DFT results

We ran r2SCAN+rVV10 on C₅H₄CoNO₃P (P2₁/c) and found that its other spins edge below the valence band top is 0.07 eV and its other spins edge above the conduction band bottom is 0.13 eV.
We ran r2SCAN+rVV10 on C14H26Cu2N4O10 (P-1) and found that its other spins edge below the valence band top is 0.19 eV and its other spins edge above the conduction band bottom is 0.63 eV.
When F12 Mn3 Na1 Rb2 (P-1) is calculated with r2SCAN+U, the other spins edge below the valence band top is 2.36 eV and the other spins edge above the conduction band bottom is 1.89 eV.
We ran r2SCAN+U+rVV10 on KLi2TiCl6 (P-1) and found that its other spins edge below the valence band top is 1.78 eV and its other spins edge above the conduction band bottom is 0.64 eV.
When K2UPuO6 (Fm-3m) is calculated with r2SCAN+U, the other spins edge below the valence band top is 0.94 eV and the other spins edge above the conduction band bottom is 0.14 eV.
We ran r2SCAN+U+rVV10 on francisite-type BiCu<sub>3</sub>O<sub>2</sub>(SeO<sub>3</sub>)<sub>2</sub>I and found that its other spins edge below the valence band top is 0.03 eV and its other spins edge above the conduction band bottom is 1.95 eV.
When F6 Ir1 Sr1 (P-1) is calculated with DFT (r2SCAN), the other spins edge below the valence band top is 0.25 eV and the other spins edge above the conduction band bottom is 2.60 eV.
When Ac5 Np2 O12 (P1) is calculated with r2SCAN+U, the other spins edge below the valence band top is 1.34 eV and the other spins edge above the conduction band bottom is 0.60 eV.
We ran r2SCAN+U on Cr2 Fe1 O6 Ti1 (P1) and found that its other spins edge below the valence band top is 1.22 eV and its other spins edge above the conduction band bottom is 0.04 eV.
We ran r2SCAN+U on Cs1 F6 K1 Pu1 (P-31c) and found that its other spins edge below the valence band top is 2.12 eV and its other spins edge above the conduction band bottom is 0.99 eV.
We ran r2SCAN+U on Br6 Fr2 U1 (Fm-3m) and found that its other spins edge below the valence band top is 0.91 eV and its other spins edge above the conduction band bottom is 1.01 eV.
We ran r2SCAN+rVV10 on Ba2 S6 U1 (P4<sub>2</sub>/nmc) and found that its other spins edge below the valence band top is 0.97 eV and its other spins edge above the conduction band bottom is 0.13 eV.